monoclinic Y6AlTe3Se2 (C2/m) by r²SCAN+rVV10 -> L* (CIELAB colour) 64, a* 2, b* 8, chroma C* 8
rhombohedral Rh4GaGe3 (R3) by DFT (r2SCAN) -> L* (CIELAB colour) 77, a* -2, b* 0.00, chroma C* 2
orthorhombic La3Au2Zn2Si4 (Immm) by DFT (r2SCAN) -> L* (CIELAB colour) 77, a* -1, b* 1, chroma C* 2
tetragonal La2Pd4SnP3 (P-4m2) by DFT (r2SCAN) -> L* (CIELAB colour) 74, a* -3, b* 6, chroma C* 6
monoclinic MgTi2Pd8 (C2/m) by DFT (r2SCAN) -> L* (CIELAB colour) 81, a* 0.00, b* -2, chroma C* 2
ScMn3B2 (P6/mmm) by DFT (r2SCAN) -> L* (CIELAB colour) 75, a* -1, b* -1, chroma C* 2
orthorhombic Y3Cu3Zn8 (Immm) by DFT (r2SCAN) -> L* (CIELAB colour) 83, a* 3, b* 9, chroma C* 10
tetragonal ScIr5Ga4 (P4/mmm) by DFT (r2SCAN) -> L* (CIELAB colour) 72, a* 2, b* 0.00, chroma C* 2
trigonal TiMnAs2 (P-3m1) by DFT (r2SCAN) -> L* (CIELAB colour) 75, a* -1, b* 5, chroma C* 5
orthorhombic Ba2SbSe3 (Immm) by r²SCAN+rVV10 -> L* (CIELAB colour) 54, a* 14, b* -6, chroma C* 15
rhombohedral Rh2PtSn4 (R-3m) by DFT (r2SCAN) -> L* (CIELAB colour) 74, a* 2, b* -2, chroma C* 3
HfZr3Ru4 (Pmmm) by DFT (r2SCAN) -> L* (CIELAB colour) 76, a* 2, b* 2, chroma C* 3
trigonal La2AsBr2 (P-3m1) by r²SCAN+rVV10 -> L* (CIELAB colour) 48, a* -2, b* -14, chroma C* 14
tetragonal Y2IrPt3Al4 (P-4m2) by DFT (r2SCAN) -> L* (CIELAB colour) 79, a* 1, b* 6, chroma C* 6
cubic Ba2Au6ZnSi (Fm-3m) by DFT (r2SCAN) -> L* (CIELAB colour) 63, a* 16, b* -17, chroma C* 24
tetragonal Zr2TiRu3 (P4/mmm) by DFT (r2SCAN) -> L* (CIELAB colour) 79, a* 1, b* 0.00, chroma C* 1
cubic PtCuAgIn (F-43m) by DFT (r2SCAN) -> L* (CIELAB colour) 83, a* 0.00, b* 18, chroma C* 18
orthorhombic La2NiRh (Amm2) by DFT (r2SCAN) -> L* (CIELAB colour) 81, a* 0.00, b* 3, chroma C* 3
tetragonal Y2Rh5Ge2Bi (P4/mbm) by DFT (r2SCAN) -> L* (CIELAB colour) 75, a* -2, b* 3, chroma C* 3
rhombohedral Ra2YbB6O12 (R-3) by DFT (r2SCAN) -> L* (CIELAB colour) 30, a* 2, b* -2, chroma C* 3
tetragonal VRuRhGe (I-4m2) by DFT (r2SCAN) -> L* (CIELAB colour) 81, a* 0.00, b* -3, chroma C* 3
tetragonal ZnGa5Al4 (I4) by DFT (r2SCAN) -> L* (CIELAB colour) 95, a* 0.00, b* 1, chroma C* 1
cubic RhPt3 (Pm-3m) by DFT (r2SCAN) -> L* (CIELAB colour) 89, a* 0.00, b* 2, chroma C* 2
tetragonal Sr3BiTe4 (I4/mmm) by r²SCAN+rVV10 -> L* (CIELAB colour) 46, a* 4, b* -15, chroma C* 16
Ca2Au2Al6Si3 (I4mm) by DFT (r2SCAN) -> L* (CIELAB colour) 77, a* 0.00, b* -5, chroma C* 5
Ca4AgIn3 (P4/mmm) by DFT (r2SCAN) -> L* (CIELAB colour) 80, a* 8, b* 6, chroma C* 10
MnFeRh6 (P4/mmm) by DFT (r2SCAN) -> L* (CIELAB colour) 89, a* 0.00, b* 3, chroma C* 3
tetragonal MgAg2Zn2 (P4/mbm) by DFT (r2SCAN) -> L* (CIELAB colour) 89, a* -1, b* -2, chroma C* 2
tetragonal YNi2Sb2 (P4/nmm) by DFT (r2SCAN) -> L* (CIELAB colour) 77, a* -2, b* 4, chroma C* 5
trigonal SrMgAl2Ge2 (P-3m1) by DFT (r2SCAN) -> L* (CIELAB colour) 81, a* -1, b* -2, chroma C* 2
tetragonal Pt8In2Bi (P4/mmm) by DFT (r2SCAN) -> L* (CIELAB colour) 86, a* 1, b* 3, chroma C* 3
tetragonal LaAg6Al2 (P4/mmm) by DFT (r2SCAN) -> L* (CIELAB colour) 86, a* -1, b* 2, chroma C* 3